rev-vdW-DF2//r2SCAN+rVV10 predicts that the reaction OH(surface) + HF(g) → F(surface) + H2O(g) on α-cristobalite SiO2(101) with 4.9 single silanols per nm², after replacing 1.2 OH per nm² by F (1.63 nm² cell) (remark: not checked against measurements) has a mean reaction energy (from zero up to this coverage) of -0.32 eV and a mean reaction energy (from 0.6 per nm² up to this coverage) of -0.32 eV.

optB88-vdW//rev-vdW-DF2 predicts that adsorbed MoI4 + adsorbed H → adsorbed MoI3 + adsorbed HI on Si-terminated Mo3Si(110) (remark: this method puts whole depositions too far uphill) has a reaction energy (each species adsorbed separately) of 0.14 eV.

one-shot HSE06 on r2SCAN+rVV10 orbitals and geometries gives a substrate-free ZrO2 film 6 cation layers thick, cut parallel to the (010) plane of the monoclinic P21/c crystal (with 4 H2O taken up on each face per 27 Å² cell) (remark: not checked against measurements) an energy relative to the bulk monoclinic (P21/c) phase and free H2O at 0 K of -197.5 meV per cation.

RPBE on rescaled rev-vdW-DF2 geometries gives outward O diffusion at CoAl(110) (Al/Co termination) (the most weakly bound atom of an adsorbed layer of 10.3 O atoms/nm² (7 per cell), with the others left on the surface, from its most stable site up to 2.15 Å deep to that on the surface) (remark: not checked against measurements; metastable, as a structure with another adatom moved lies lower; magnetic, but relaxed without spin) an overall barrier (without zero-point energy) of 0.00 eV.

r2SCAN predicts that CdMo6Se8 (R-3) (r2SCAN structure) has a product ρλ of resistivity and mean free path (constant mean free path, along a) of 48.0 ×10⁻¹⁶ Ω m², a product ρλ of resistivity and mean free path (constant mean free path, along c) of 40.6 ×10⁻¹⁶ Ω m² and a product ρλ of resistivity and mean free path (constant mean free path, from the conductivity's mean over directions) of 45.2 ×10⁻¹⁶ Ω m².

HSE06 predicts that a Ni-for-Si substitution (NiSi) in 4H-SiC (P6_3mc) (4H polytype, hexagonal (h) Si site, charge -1, 3 unpaired electrons) (remark: its small supercell probably lowers the symmetry; from a small supercell, whose images affect the defect strongly) has a distance from Ni to C (the 3 nearest C) of 1.96 Å, a stretching force constant between Ni and C (the 3 nearest C) of 7.3 eV/Å², a distance from Ni to C (the 4th nearest C) of 1.98 Å and a stretching force constant between Ni and C (the 4th nearest C) of 7.1 eV/Å².

transition-state theory on rev-vdW-DF2//r2SCAN+rVV10 gives bis(cyclopentadienyl)ruthenium adsorbed on (2×2) oxygen-covered Ru(0001) surface (¼ ML in threefold hcp sites) (1.01 nm² cell, gas at 10 Pa) (remark: not checked against measurements) a log10 of the equilibrium fractional coverage by the intact molecule, ignoring reactions (250 °C) of -4.7.

LDA gives anatase-phase TiO2 ((001) film at +2% biaxial strain, space group I41/amd, the ideal anatase cell's axes a ≤ b, single domain at 0 K and fixed strain) (remark: the same calculation in r2SCAN+rVV10 missed its lab check) a mean static permittivity of 70.3, a static permittivity normal to the film of 26.4, a static permittivity along a of 92.2, a static permittivity along b of 92.2 and a static permittivity along c of 26.4.

LAK ΔSCF on r2SCAN geometries gives an O atom (neighbours Ga at 1.84 Å (which has 4 O), Ga at 1.88 Å (4 O), In at 2.25 Å (4 O)) in amorphous InGaZnO4 of low density (4.75 g/cm³) (defect-free, quenched sample 3) (remark: not checked against measurements; a learned potential made the glass) a core-level O 1s binding-energy shift (relative to its element's mean in the defect-free film) of 0.66 eV.

PBEsol on HSE06 geometries gives a Ru-for-Hf substitution (RuHf) in monoclinic HfO2 (P2_1/c) (charge 0, spin 1, about C1 symmetry, nucleus: O with 1 Ru at 1.95 Å and 2 Hf at 2.07 to 2.09 Å, 1.95 Å from the atom with the most spin) an isotropic ¹⁷O hyperfine coupling a of -2.01 MHz, an axial ¹⁷O hyperfine coupling b (A∥ = a + 2b) of -4.84 MHz, a quadrupole coupling eQVzz/h of ¹⁷O of -4.37 MHz and a net spin on the atom (in its Voronoi cell) of 0.054 electrons.

HSE06 on r2SCAN geometries predicts that an In atom (bonded to 5 O and 1 H; to 5 O without the defect; 2.06 Å from the defect) at an O vacancy holding one H (charge -1; as H on metal; the missing O was bonded to 1 In, 1 Ga and 2 Zn; nearest metals Zn at 2.0 Å, Ga at 2.0 Å, In at 2.1 Å, Zn at 2.3 Å and Zn at 3.4 Å) in amorphous In-Ga-Zn oxide (In:Ga:Zn = 1:1:2) (remark: such values missed their lab check, which had only other elements; a learned potential made the glass; it may ionize in a larger cell; metals trap two of the electrons, and in HSE06 such forms are almost never as stable as charge +1) has a quadrupole coupling C_Q of ¹¹⁵In of -223 MHz.

RPBE predicts that regular network Si-O bond near the interface of a-SiO2 with an a-La2O3 overlayer (2.7 Å into the amorphous SiO2 from interface 1, total charge 0, reaction: Si-O + a free H atom → Si• + H-O) (remark: one path at one site in one model; an end point may not be fully relaxed; may include a change elsewhere in the stack; the path dips below its start; not checked against measurements) has a reaction energy (final less initial state) of -0.40 eV.

r2SCAN gives Ti substituting for Al at the metastable form of the coincidence interface of RuAl(110) with O-terminated α-quartz SiO2(0001) (one solute atom per 1.26 nm², matched at 10:6 surface cells, rotated by 0°, SiO2 strained by 1.1% and -1%) (remark: not checked against measurements; an idealized interface, with no sites tried inside the SiO2; the partner has distorted; the clean interface may be only metastable; may not be fully relaxed; the host has moments that may be an artifact; the interface was relaxed in a higher electronic state) a segregation energy from a substitutional site in bulk RuAl (negative if bound) (most stable site) of 0.03 eV.

ωB97M-V/SMD//B3LYP-D4 gives the Y–O scission reaction between H3PO4 and a water-solvated yttrium silicate cluster (Y(OH)2(H2O)-OSi(OH)3) (3 further explicit waters, etchant at 1 mol/L, a path on which the metal first binds the new group) (remark: this method missed its lab check; includes the metal's uptake of water; the metal may hold too few waters; forms with a further bridge, which can be much lower, were left out) an electronic energy of the reactant complex relative to the separated reactants of -196.1 kJ/mol, an electronic energy of the first transition state relative to the separated reactants (Y-O forms) of -188.5 kJ/mol, an electronic energy of the first intermediate relative to the separated reactants (with the bond whole and a new group other than water on the metal) of -222.9 kJ/mol, an electronic energy of the second transition state relative to the separated reactants (2 H transfers) of -180.9 kJ/mol, an electronic energy of the second intermediate relative to the separated reactants (with the bond whole and a new group other than water on the metal) of -206.6 kJ/mol and an electronic energy of the third transition state relative to the separated reactants (Y-O breaks) of -188.9 kJ/mol.

binary-encounter-Bethe (BEB) theory on Hartree-Fock orbitals with an ωB97M-V threshold predicts that gaseous Bi(NMe2)3 (name: tris(dimethylamido)bismuth) (remark: not checked against measurements) has a peak total electron-impact ionization cross section of 28.6 Å² and an electron energy at the peak of the ionization cross section of 72 eV.

r2SCAN predicts that the hcp Ru(0001) / 7.2 N atoms per nm² / CsCl-type RuAl(110) junction (listed from the bottom up, matched at 15:8 surface cells, strained by up to 2%, close-packed rows parallel) (remark: an idealized interface; a lower structure may exist) has a net Bader charge per area of the N of -9.8 e/nm².

HSE06 on r2SCAN geometries gives a Zn atom (bonded to 5 O; 2.95 Å from the defect) at interstitial H (charge -1; as a hydroxyl; nearest metals In at 2.6 Å, In at 2.8 Å, Zn at 2.8 Å, In at 2.9 Å and Zn at 3.0 Å) in amorphous In-Ga-Zn-O (In:Ga:Zn = 4:2:3) (remark: such values missed their lab check; a learned potential made the glass; it may ionize in a larger cell; metals trap two of the electrons, and in HSE06 such forms are almost never as stable as charge +1; the sign means little, as η is near 1) a quadrupole coupling C_Q of ⁶⁷Zn of 12.0 MHz.

rev-vdW-DF2 predicts that the reaction H2O* + Br* → HBr* + OH* on the Mo(111) surface (remark: not checked against measurements) has a reaction energy (each species adsorbed separately) of 1.43 eV.

r2SCAN+rVV10 gives the etch step (*N)2SiF2 + HF(g) → (*N)SiF3 + *NH (HF breaking the Si-N back bond; once the site has reacted with 1 HF; the site also has a dative bond to *NH2) on β-Si3N4(0001) with 6.0 × 10¹⁴ F/cm² and 6.0 × 10¹⁴ NH/cm² (1.50 nm² cell) (remark: this method missed its lab check on barriers; other bonds change too) a reverse barrier of 2.23 eV.

optB88-vdW//rev-vdW-DF2 gives surface decomposition of SiBr3N(CH3)2* to SiBr2N(CH3)2* + Br* on the Si termination of TiSi2(111) in the C54 phase (remark: not checked against measurements) a reaction energy (each species adsorbed separately) of -0.99 eV.

r2SCAN+rVV10 predicts that a Cl atom (in Cl3Ge; bonded to Ge) of reacted GeCl4 (split into Cl3Ge (on Al and Ni) and Cl (on Al and Ni)) on NiAl(110) (clean surface) (coverage 1.08 per nm²) (remark: other products may be lower) has a bond length Cl-Ge of 2.16 Å and a height above the adsorbate-free surface's top heavy atom of 3.8 Å.

PBEsol predicts that the (21-33) boundary between twin-related grains of WC in the WC crystal structure (remark: not checked against measurements) has a grain boundary energy of 3.868 J/m².

r2SCAN predicts that an O atom (bonded to 2 In and 1 Ga; 2.75 Å from the defect) at interstitial H (charge -1; as H on metal; nearest metals In at 1.9 Å, In at 1.9 Å, Zn at 3.0 Å, Ga at 3.3 Å and In at 3.4 Å) in amorphous In-Ga-Zn-O (In:Ga:Zn = 2:2:1) (remark: such values missed their lab check; a learned potential made the glass; usually not the lowest form at this charge) has a quadrupole coupling C_Q of ¹⁷O of 4.74 MHz and a field-gradient asymmetry η of 0.09.

ωB97M-V//ωB97X-D3(BJ) gives the gas-phase reaction Si(OCH3)3(CH2CH2CH3) + Si(OH)(NH2)3 → Si(NH2)3(OSi(OCH3)2(CH2CH2CH3)) + CH3OH (second reactant: a molecular model of a silanol on nitride; surface modeled: silicon nitride) (remark: not checked against measurements) a reaction enthalpy at 298 K of -27.1 kJ/mol, a Gibbs energy of reaction at 100 °C and 1 bar of -16.3 kJ/mol, a Gibbs energy of reaction at 200 °C and 1 bar of -12.9 kJ/mol, a Gibbs energy of reaction at 300 °C and 1 bar of -9.4 kJ/mol and a Gibbs energy of reaction at 400 °C and 1 bar of -5.8 kJ/mol.